Simulation summary

alpha-Ti [P63/mmc], -1.2% biaxial strain in the (10-10) plane by HSE06 => density of states within about 0.2 eV of the Fermi level 0.570 states/eV per atom, mean Fermi velocity 4.244 10⁵ m/s, energy relative to the unstrained cell 3.264 meV/atom, mean in-plane stress, positive in tension -2.509 GPa
Cr3Si-type Mo₃Al by AM05 => density of states within about 0.2 eV of the Fermi level 0.446 states/eV per atom
ScMn₅ [F-43m] by HSE06 (remark: not the ground state) => density of states within about 0.2 eV of the Fermi level 0.799 states/eV per atom, spin polarisation near the Fermi level -38.31 %, largest spin moment on one atom 4.499 μB
TaW₅ [Cmmm] by MS1 => density of states within about 0.2 eV of the Fermi level 0.359 states/eV per atom
K₃AgTe [P6₃/m] by optB88-vdW (remark: doubtful) => density of states within about 0.2 eV of the Fermi level 0.385 states/eV per atom
PdNiCuGa [I-4m2] by optB88-vdW => density of states within about 0.2 eV of the Fermi level 0.298 states/eV per atom, mean Fermi velocity 8.020 10⁵ m/s
SrPdNi₄ [P-6m2] by HSE12s (remark: doubtful: the run may have ended in a false, metastable or unconverged electronic or spin state) => density of states within about 0.2 eV of the Fermi level 0.413 states/eV per atom, spin polarisation near the Fermi level -51.85 %, largest spin moment on one atom 1.571 μB
titanium tritelluride [P2₁/m] by r2SCAN+D3(BJ) => density of states within about 0.2 eV of the Fermi level 0.327 states/eV per atom
ZnLaAg2 [R-3m] by WC => density of states within about 0.2 eV of the Fermi level 0.713 states/eV per atom, mean Fermi velocity 4.937 10⁵ m/s
Ru₅Ge [P-3m1] by r²SCAN => density of states within about 0.2 eV of the Fermi level 1.117 states/eV per atom
MoWAl [Cmcm] by optB88-vdW => density of states within about 0.2 eV of the Fermi level 0.577 states/eV per atom
Hf₂CuIn [P4/mmm] by r²SCAN => density of states within about 0.2 eV of the Fermi level 0.637 states/eV per atom, mean Fermi velocity 3.289 10⁵ m/s, Drude plasma energy (mean over directions) 3.617 eV, Drude plasma energy (in the basal plane) 3.776 eV, Drude plasma energy (along c) 3.275 eV, resistivity times mean free path, ρλ (mean over directions) 16.35 10⁻¹⁶ Ω m²
Mg₂La₂Pd [I4/mmm], cell parameters taken from Mg₂Sc₂Pd by r²SCAN (remark: doubtful) => density of states within about 0.2 eV of the Fermi level 0.764 states/eV per atom
Hf₂Nb₂CN₃ [Pmmm] by OFR2 => density of states within about 0.2 eV of the Fermi level 0.378 states/eV per atom
BaSi2 [P6/mmm], +1% uniaxial strain along [11-20], other dimensions held by BEEF-vdW => density of states within about 0.2 eV of the Fermi level 0.636 states/eV per atom, mean Fermi velocity 5.414 10⁵ m/s, energy relative to the unstrained cell 0.131 meV/atom, uniaxial stress, positive in tension 0.143 GPa
In₃BP₄ [Pmm2], cell parameters taken from Ga₃BP₄ by PBEsol+D3(BJ) => density of states within about 0.2 eV of the Fermi level 0.040 states/eV per atom
Ta₄NiPd₅ [Cmmm] by HSE12 => density of states within about 0.2 eV of the Fermi level 0.430 states/eV per atom
HfMoS₃Te [P3m1], +0.8% biaxial strain parallel to (0001) by LDA => density of states within about 0.2 eV of the Fermi level 0.336 states/eV per atom, energy relative to the unstrained cell 1.594 meV/atom, mean in-plane stress, positive in tension 1.702 GPa
Zr₄CdGa [I422], -1% [110] uniaxial strain by HSEsol+SOC => density of states within about 0.2 eV of the Fermi level 0.647 states/eV per atom, energy relative to the unstrained cell 0.929 meV/atom, uniaxial stress, positive in tension -1.314 GPa
Fe₅Pt [Cmmm] by PBEsol => density of states within about 0.2 eV of the Fermi level 0.695 states/eV per atom, spin polarisation near the Fermi level -32.70 %, shear modulus (Hill average) 90.87 GPa, Young's modulus (Hill average) 237.8 GPa, largest spin moment on one atom 2.689 μB, Poisson's ratio (Hill average) 0.309
Nb5Pt [Cmmm] by r²SCAN => density of states within about 0.2 eV of the Fermi level 0.755 states/eV per atom, shear modulus (Hill average) 68.95 GPa, Young's modulus (Hill average) 185.4 GPa, Poisson's ratio (Hill average) 0.345, longitudinal speed of sound in a polycrystal 5.268 km/s, transverse speed of sound in a polycrystal 2.564 km/s
MnIr [Cmmm] by PBEsol+SOC (remark: not the ground state) => density of states within about 0.2 eV of the Fermi level 1.096 states/eV per atom, largest spin moment on one atom 1.378 μB, largest orbital moment on one atom, in size 0.049 μB
RhPdZnAl [P4mm] by HISS => density of states within about 0.2 eV of the Fermi level 0.197 states/eV per atom, mean Fermi velocity 8.510 10⁵ m/s
Mg₄IrPtIn₂ [P-6m2] by vdW-DF-cx => density of states within about 0.2 eV of the Fermi level 0.506 states/eV per atom
TiHfAu [P-3m1] by vdW-DF-cx => density of states within about 0.2 eV of the Fermi level 1.103 states/eV per atom
Ca₄AuGa [P4/mmm] by PBEsol => density of states within about 0.2 eV of the Fermi level 0.716 states/eV per atom, Drude plasma energy (mean over directions) 3.906 eV, Drude plasma energy (in the basal plane) 4.021 eV, Drude plasma energy (along c) 3.665 eV, resistivity times mean free path, ρλ (mean over directions) 19.26 10⁻¹⁶ Ω m², resistivity times mean free path, ρλ (in the basal plane) 18.52 10⁻¹⁶ Ω m²
Zr₄CuAg [P4/mmm], cell parameters taken from Zr₄AuAg by LAK => density of states within about 0.2 eV of the Fermi level 0.575 states/eV per atom
TiIn₆ [Fm-3m] by PBEsol => density of states within about 0.2 eV of the Fermi level 0.626 states/eV per atom
Fe₂CoGe [P4/mmm], +1% biaxial strain parallel to (100) by HISS => density of states within about 0.2 eV of the Fermi level 0.279 states/eV per atom, spin polarisation near the Fermi level -16.98 %, largest spin moment on one atom 3.295 μB, energy relative to the unstrained cell -1.726 meV/atom, mean in-plane stress, positive in tension 1.140 GPa
YGaH₆ [R-3m], cell parameters taken from YRhH₆ by LDA => density of states within about 0.2 eV of the Fermi level 0.104 states/eV per atom
In2Se [R-3m] by HSE06 => density of states within about 0.2 eV of the Fermi level 0.270 states/eV per atom
In₂Ga₂P₃Bi [R3m] by LDA => density of states within about 0.2 eV of the Fermi level 0.078 states/eV per atom